DFT-r2SCAN run on Ca7Mg2SN5 [P1], far pair (remark: doubtful: the cells may differ in a second way, such as a distortion that only some of them made, so their differences needn't come from the stated change) finished: energy of the pair relative to the two isolated defects = 0.300 eV
optB88-vdW run on Y₂SiS(110) slab [I4₁/amd], 9.9-Å-thick slab (remark: doubtful: it includes the strain energy of another functional's geometry) finished: surface energy = 1.57 J m⁻²
DFT-PBEsol run on Rb₂CdCl₂Br₂ [I4/mmm], point defect Te_Br, on 1 of 10 sublattice sites finished: net magnetic moment of the simulation cell (spin only) = 1 Bohr magnetons, largest atomic spin magnetic moment = 0.509 Bohr magnetons
DFT-PBEsol run on corundum-type V2O3 [R-3c], W substituting for V, 1 in 16 finished: average DOS within approximately ±0.4 eV of the Fermi level = 0.524 states/eV per atom, spin polarisation of the electronic states near the Fermi level = 16.21 %, net magnetic moment of the simulation cell (spin only) = 16.13 Bohr magnetons, largest atomic spin magnetic moment = 1.085 Bohr magnetons
DFT-PBEsol run on AsP, point defect Ge_As in a sheet, on 1 of 24 sublattice sites finished: WF = 5.19 eV
SevenNet-0 (machine-learned potential) run on Sr₂CaMgCl₈ [Immm] finished: frequency of the highest optical mode at Γ in the computed cell = 237.4 cm^-1, formation energy referenced to the Cmmm phases of SrCaCl₄ and SrMgCl₄ = 1.191 meV atom⁻¹
DFT-r2SCAN run on Al₈N₄AsP₃ [Cm] finished: crystal density = 3.080 g/cc, average nearest-neighbour interatomic distance = 2.021 Å, a-axis lattice constant = 11.10 Å, unit-cell parameter b = 6.877 Å, unit-cell parameter c = 8.326 Å, angle between the a and c axes of the conventional cell = 131.8 °
MACE-MPA-0 (machine-learned potential) run on TaNbCrRu [P4mm] finished: minimum optical phonon frequency ω_min at the Γ point (imaginary modes negative) = 111.7 cm^-1
DFT-HSE06 run on ordered inverse spinel magnesium orthotitanate finished: formation energy per atom = -3.02 eV/atom; vs expt.: Mg2TiO4 (Fd-3m): formation enthalpy = -2165 kJ/mol, or -3.2056 eV/atom (298 K)
DFT-HSE06 run on Ba₄Cu₈Te₅Se₃ [Pm] finished: theoretical Eg = 1.37 eV
N12 run on Ti₂TaC₂N(101̄0) slab [P3̄m1], 10.6-Å-thick slab (remark: doubtful: it includes the strain energy of another functional's geometry) finished: surface energy = 3.60 J m⁻²
PBEsol+SOC run on Pt₃Ni(110) slab [Pmmm], 4.4-Å-thick slab finished: magnetic moment per atom = 0.32 μ_B/atom